Calculated properties

tetragonal chromium mononitride (space group I4/mmm, #139), uniaxially strained by -1.6% along [110]
functional: revPBE
remark: doubtful: it includes the strain energy of another functional's geometry
strain energy E$_{s}$: 7.583 meV per atom

rhombohedral CuNi$_{2}$Co$_{2}$ (space group R3m, #160), +0.75% equibiaxial strain in (0001)
functional: EAM (force field)
strain energy E$_{s}$: 1.317 meV per atom
average in-plane stress (tensile positive): 2.454 GPa

hexagonal FeCo (space group P$\bar{6}$m2, #187), uniaxially strained by -1% along [0001]
functional: MEAM (force field)
strain energy E$_{s}$: 1.075 meV per atom
uniaxial tensile stress (negative in compression): -3.012 GPa

monoclinic Ag$_{3}$Ir$_{3}$Mo$_{2}$W$_{4}$ (space group Pm, #6), under biaxial strain of -3% in the (001) plane, other dimensions fixed
functional: PET-OMAD-S (machine-learned potential)
strain energy E$_{s}$: 59.64 meV per atom
average in-plane stress (tensile positive): -22.59 GPa

tetragonal Ta$_{2}$BaLi$_{2}$O$_{7}$ (space group I4/mmm, #139), uniaxially strained by +0.75% along [110]
functional: PET-OMat-S (machine-learned potential)
strain energy E$_{s}$: 0.515 meV per atom
uniaxial tensile stress (negative in compression): 1.752 GPa

rhombohedral InSc$_{6}$N$_{7}$ (space group R$\bar{3}$m, #166), +1% equibiaxial strain in (0001)
functional: PBEsol
strain energy E$_{s}$: 3.171 meV per atom
average in-plane stress (tensile positive): 4.626 GPa

D022 titanium trialuminide, -3% equibiaxial strain in (001)
functional: MACE-MPA-0 (machine-learned potential)
strain energy E$_{s}$: 27.98 meV per atom
average in-plane stress (tensile positive): -10.25 GPa

orthorhombic TaZrC$_{2}$ (space group Pmm2, #25), -0.75% equibiaxial strain in (001)
functional: PBEsol
remark: doubtful
strain energy E$_{s}$: 2.652 meV per atom

tetragonal SnPbTe$_{2}$ (space group P4/mmm, #123), ε = +2.4% along [001], all other strain components zero
functional: WC
strain energy E$_{s}$: 6.584 meV per atom
uniaxial tensile stress (negative in compression): 2.722 GPa

orthorhombic titanium orthosilicate (space group Cmmm, #65), -1.6% equibiaxial strain in (010)
functional: PBE
strain energy E$_{s}$: 11.88 meV per atom
average in-plane stress (tensile positive): -12.63 GPa

BaSrTi2O6 (space group P4/mmm), +0.75% biaxial strain in the (001) plane
functional: LDA
strain energy E$_{s}$: 1.477 meV per atom
average in-plane stress (tensile positive): 2.919 GPa

MoWS$_{2}$Se$_{2}$, sheet, in-plane strain: +0.8%, biaxial
functional: GFN1-xTB (tight binding)
strain energy E$_{s}$: 1.416 meV per atom
average in-plane stress σ$_{2D}$ (+ tensile, − compressive): 0.891 N/m

monoclinic MoWO$_{6}$ (space group P2$_{1}$, #4), -2% equibiaxial strain in (001)
functional: PET-MAD-S 1.6 (machine-learned potential)
strain energy E$_{s}$: 3.256 meV per atom
average in-plane stress (tensile positive): -0.013 GPa

tetragonal NbTeF$_{2}$ (space group P4/mmm, #123), under biaxial strain of +3.6% in the (001) plane, other dimensions fixed
functional: MACE-MPA-0 (machine-learned potential)
strain energy E$_{s}$: 38.61 meV per atom
average in-plane stress (tensile positive): 6.982 GPa

orthorhombic disilicon dinitride oxide (space group Cmc2$_{1}$, #36), +1% equibiaxial strain in (001)
functional: SevenNet-l3i5+D3(BJ) (machine-learned potential)
strain energy E$_{s}$: 2.303 meV per atom
average in-plane stress (tensile positive): 3.118 GPa

1T-tin(IV) selenide, +2% equibiaxial strain in (0001)
functional: PET-OMat-S+D3(BJ) (machine-learned potential)
strain energy E$_{s}$: 3.616 meV per atom
average in-plane stress (tensile positive): 1.337 GPa

tetragonal In$_{2}$Sc$_{3}$N$_{5}$ (space group I4/mmm, #139), -3% equibiaxial strain in (001)
functional: PBEsol
strain energy E$_{s}$: 29.05 meV per atom
average in-plane stress (tensile positive): -14.01 GPa

orthorhombic Ti$_{3}$HfO$_{8}$ (space group C222, #21), +1.5% equibiaxial strain in (100)
functional: PBEsol
strain energy E$_{s}$: 3.161 meV per atom
average in-plane stress (tensile positive): 3.032 GPa

Na2HfMoO6 (space group R3), +0.5% uniaxial strain along [1-100]
functional: PBEsol
strain energy E$_{s}$: 0.146 meV per atom
uniaxial tensile stress (negative in compression): 0.974 GPa

rhombohedral ZnCdO$_{2}$ (space group R3m, #160), under biaxial strain of +1% in the (11$\bar{2}$0) plane, other dimensions fixed
functional: PBE
strain energy E$_{s}$: 1.967 meV per atom
average in-plane stress (tensile positive): 2.350 GPa

hexagonal Ru$_{3}$LaAs$_{2}$ (space group P6/mmm, #191), under biaxial strain of +1.6% in the (0001) plane, other dimensions fixed
functional: MACE-MPA-0 (machine-learned potential)
strain energy E$_{s}$: 8.826 meV per atom
average in-plane stress (tensile positive): 4.752 GPa

PdNi9Al2 (space group P4/mmm), -2% biaxial strain in the (001) plane
functional: PET-OMat-S (machine-learned potential)
strain energy E$_{s}$: 6.523 meV per atom
average in-plane stress (tensile positive): -4.808 GPa

ZrSeTe, sheet, in-plane strain: +2%, biaxial
functional: MS2
strain energy E$_{s}$: 4.607 meV per atom
average in-plane stress σ$_{2D}$ (+ tensile, − compressive): 1.144 N/m

rhombohedral NbTaC$_{2}$ (space group R$\bar{3}$m, #166), -0.5% equibiaxial strain in (0001)
functional: PET-OMat-S (machine-learned potential)
strain energy E$_{s}$: 0.907 meV per atom
average in-plane stress (tensile positive): -2.584 GPa